Computed values

orthorhombic Hf₃TaCN₃ [Immm, No. 71] was studied in HSE06 hybrid DFT (remark: doubtful: it includes the strain energy of another functional's geometry), where its formation energy equals -1.46 eV per atom.

Within HSE06 hybrid DFT, hexagonal Mg₃CuGa₃Ge₂ [P6̄2m, No. 189] is found to have a formation energy of -0.14 eV per atom.

trigonal Cd₃Sn₃Se₅Te [P3m1, No. 156] was studied in PET-MAD-S 1.6 (machine-learned potential) (remark: without LO-TO splitting), where its highest zone-center phonon frequency equals 184 cm⁻¹.

trigonal ScSnIO₆ [P312, No. 149] was studied in DFT (PBEsol), where its lowest optical phonon at the zone centre (negative if imaginary) equals 74.17 cm⁻¹.

monoclinic Sr₄GeSeI₂ [P2/m, No. 10] was studied in PET-OMat-S (machine-learned potential), where its shear modulus (Hill average) equals 12.74 GPa, its Young's modulus (Hill average) equals 32.13 GPa, its Poisson's ratio (Hill average) equals 0.260, its longitudinal speed of sound in a polycrystal equals 3.064 km/s, its transverse speed of sound in a polycrystal equals 1.744 km/s and its elastic Debye temperature equals 172.5 K.

monoclinic IrRhPt₁₀ [C2/m, No. 12] was studied in r2SCAN meta-GGA, where its density equals 20.63 g/cm³, its mean distance to the nearest neighbour equals 2.754 Å, its lattice constant a equals 7.825 Å, its lattice constant b equals 7.826 Å, its lattice constant c equals 6.220 Å and its β of the conventional cell equals 108.3 °.

Within DFT (PBEsol), orthorhombic BaVN₃ [Cmcm, No. 63] is found to have a lowest optical phonon at the zone centre (negative if imaginary) of -375.8 cm⁻¹.

Within DFT (PBEsol), Ca3ZnO4 [I4/mmm] is found to have a lowest optical phonon at the zone centre (negative if imaginary) of -131.9 cm⁻¹.